Computed values

| crystal | space group | case | method | remark | result |
|---|---|---|---|---|---|
| gas-phase reaction e + MoOBr₂ → MoBr₂ + O⁺ + 2e | - | - | r2SCAN-D4//ωB97X-D3(BJ) | not checked against measurements | reaction threshold energy from thermochemistry at 0 K 20.44 eV |
| aluminum nitride (AlN) | - | Nb at the Al position, with the pure elements as reservoirs | rev-vdW-DF2 with HSE06 band edges | not checked against measurements | defect formation enthalpy with the Fermi energy at midgap 3.29 eV; favoured charge state with the Fermi energy at the middle of the band gap 2 e |
| wurtzite GaN | P63mc | Cd on Ga's site, net spin 1 μB at charge 0 and 0 μB at charge -1 | HSE06 + one-dimensional multiphonon theory | from an extrapolated curve; near or past the s-wave limit, so it only shows fast capture; such values missed their lab check badly, and real capture can be far faster | hole trapping cross-section at 300 K, direct multiphonon mechanism, trap charge -1 before capture 7.5e-13 cm²; hole trapping cross-section at 150 K, direct multiphonon mechanism, trap charge -1 before capture 1.4e-12 cm²; hole trapping cross-section at 450 K, direct multiphonon mechanism, trap charge -1 before capture 5.3e-13 cm²; direct multiphonon hole capture coefficient at 300 K for the defect in charge state -1 7.6e-06 cm³/s; E_a of the hole-capture cross-section σ_p(T) around 300 K (initial charge state q = -1) -0.02 eV |
| free pair of neutral cobalt and nickel atoms | - | lowest electronic state found | scalar-relativistic r2SCAN | - | gap from the lowest to the next electron configuration found with the atoms 0.7 Å apart 0.84 eV; gap from the lowest to the next electron configuration found with the atoms 0.9 Å apart 0.51 eV; gap from the lowest to the next electron configuration found with the atoms 1 Å apart 0.27 eV; gap from the lowest to the next electron configuration found with the atoms 1.1 Å apart 0.54 eV; gap from the lowest to the next electron configuration found with the atoms 1.2 Å apart 0.55 eV; gap from the lowest to the next electron configuration found with the atoms 1.3 Å apart 0.50 eV |
| gallium arsenide (GaAs) | F-43m | Zr_Ga at the (111) CTB, a rotation twin, charge +1, relative to its site in the bulk on the polar fault's lower-energy side | r2SCAN (VASP) | not checked against measurements; uncertain by about 0.005 eV from the potential step across the fault | site energy E_site in hexagonal (ABA) stacking at a distance of 1.2 Å from the central plane of the fault in the anion-face direction -0.090 eV; site energy ΔE in a cubic stacking environment, 2.0 Å from the centre of the planar defect towards the cation-terminated face -0.088 eV; segregation energy E_seg (negative if favorable) in locally cubic stacking, 4.5 Å from the fault center on the anion-face side -0.010 eV; site energy ΔE in a cubic stacking environment, 5.3 Å from the centre of the planar defect towards the cation-terminated face 0.003 eV |
| hydroxylated m-ZrO₂(-111) surface (4.5 bridging OH/nm²) | - | reaction O-H* + SiMe3(NMe2) → O-SiMe3* + HNMe2 (SiMe3(NMe2) = (dimethylamino)trimethylsilane), 1.33 nm² cell | r2SCAN+rVV10 | not checked against measurements | ΔE_r for forming the adsorbed products from the non-interacting reactants -1.48 eV; reaction energy between isolated reactants and isolated products -1.01 eV; energy required to desorb the gaseous product 0.47 eV |
| wurtzite-phase Al₀.₆₇Sc₀.₃₃N(0001) layer between two aluminum (111) contacts held at the same potential | - | 12 cation planes thick, ordered alloy with zigzag chains of the rarer cation, fcc Al strained to fit the film, abrupt single-domain model | LDA on r2SCAN+rVV10 geometries | not checked against measurements; an electrode reconstructed | electric field across the film thickness (negative when opposing the polarisation) 0.6 MV/cm |
| InP | F-43m | B on In's site at the antiphase boundary on (110), after sliding sideways from the ideal structure, charge 0 | HSE06 on r2SCAN geometries | not checked against measurements; the reference site may not be converged | segregation energy at the site closest to the fault plane (negative = bound) -0.306 eV |
| glassy MgSiO₃ | - | reaction Mg-O + HF → Mg-F + H-O of one molecule with one Mg-O bond, mean over 3 typical bonds | r2SCAN+rVV10 | this method missed its lab check on reaction energies; a learned potential made the glass; the search is unsure in glasses with a metal; many such bonds gave no path; at some sites the attacked bond doesn't fully break | energy of reaction from the separated gas molecule and glass, negative when energetically favored -0.37 eV |
| Mo native oxide, modeled as a-MoO₃ with 4.1 OH/nm² | - | inhibitor layer of acetic acid (bound by AcOH + OH* → C2H3O2* + H2O), 1.46 nm² cell | HSE06-D3(BJ)//r2SCAN+rVV10 | r2SCAN+rVV10 missed its lab check on layers' densities and losses; one patch of a glass that a learned potential made; the full layer is unfavourable at 200 °C and 100 Pa | saturation coverage θ_sat (filled until no sites remain or further molecules gain over 0.6 eV less than the first) 3.4 molecules per nm² |
| dissociation of adsorbed NO into adsorbed N and O on Ru(0001) | - | - | optB88-vdW//rev-vdW-DF2 | not checked against measurements | surface reaction energy ΔE, each adsorbate in its own cell -2.36 eV |
| amorphous In-Ga oxide (In:Ga = 1:5) | - | 12 O atoms (those within 4 Å of the defect) at an O vacancy (charge 0; the missing O was bonded to 3 Ga; nearest metals Ga at 1.4 Å, Ga at 1.5 Å, Ga at 2.3 Å, Ga at 2.7 Å and Ga at 3.4 Å) | r²SCAN | not checked against measurements; a learned potential made the glass; includes a lasting rearrangement of the glass | mean O 1s binding energy shift in the initial-state approximation, relative to the same atoms without the defect 0.12 eV |